- cubic boron nitride, Cr-for-B substitution, charge -1, spin 2, about Cs symmetry, nucleus: B with 4 N at 1.50 to 1.58 Å, 2.61 Å from the atom with the most spin: r²SCAN on HSE06 geometries (remark: in a test radical the isotropic part was over 25% off the all-electron value) isotropic ¹¹B hyperfine coupling a 4.76 MHz, axial ¹¹B hyperfine coupling b (A∥ = a + 2b) 1.09 MHz